Q: What does r2SCAN+rVV10 give for beta-PbO (Pbcm) (+0.5% biaxial strain in the (100) plane)?
A: The strain energy per atom is 0.317 meV per atom and the mean in-plane stress σ_∥ (positive = tensile) is 0.537 GPa.

Q: What does DFT-PBEsol give for rhombohedral AlGaIn3N5 (R3m) ((10-10) plane strained biaxially by +3%, remaining dimensions unchanged)?
A: The strain energy per atom is 26.48 meV per atom and the mean in-plane stress σ_∥ (positive = tensile) is 9.709 GPa.

Task: estimate the PET-OMAD-S (machine-learned potential) result for rhombohedral AuSr2O2Cl (R-3m).
Answer: bulk elastic modulus 53 GPa

Task: estimate the HSEsol result for L21 Ru2VSi (remark: not the ground state).
Answer: theoretical electronic band gap 0.00 eV